## Y2FeCo3 (R-3m)
r2SCAN meta-GGA results
magnetic moment: 0.83 μ_B/atom

## GaYZn (#187)
r2SCAN meta-GGA results
magnetic moment: 0.00 μ_B/atom

## B4NiNp (#55)
GGA-PBEsol results
remark: the magnetic order is undecided
magnetic moment: 0.47 μ_B/atom

## AsHfTe2Zr (#160)
r²SCAN+rVV10 results
magnetic moment: 0.00 μ_B/atom

## GdO6VW (#7)
r2SCAN meta-GGA results
magnetic moment: 0.00 μ_B/atom

## AlAs2Na3 (#72)
r²SCAN+rVV10 results
magnetic moment: 0.00 μ_B/atom

## Ir2SnSr2 (#15)
r2SCAN meta-GGA results
magnetic moment: 0.00 μ_B/atom

## CuLi2Si (#216)
r2SCAN meta-GGA results
magnetic moment: 0.00 μ_B/atom

## HfMoO4(TeO3) (R3)
r²SCAN+D4 results
magnetic moment: 0.00 μ_B/atom

## BaMgTe2 (#166)
GGA-PBE results
magnetic moment: 0.00 μ_B/atom

## Tl2CO3 (R32)
r2SCAN meta-GGA results
magnetic moment: 0.00 μ_B/atom

## F3NiRb (#194)
r²SCAN+U results
remark: the magnetic order is undecided
magnetic moment: 0.40 μ_B/atom
experimental value: F3NiRb (6H, P63/mmc): saturation moment per atom 0.152 μB

## Na2Ni3S4 (#71)
r2SCAN meta-GGA results
magnetic moment: 0.00 μ_B/atom

## Ba3O9Sc4 (#166)
r2SCAN meta-GGA results
magnetic moment: 0.00 μ_B/atom

## MnSb2Te4 (#166)
r²SCAN+rVV10 results
magnetic moment: 0.00 μ_B/atom

## Bi4Gd3Ni3 (#220)
r2SCAN meta-GGA results
remark: the magnetic order is undecided
magnetic moment: 0.71 μ_B/atom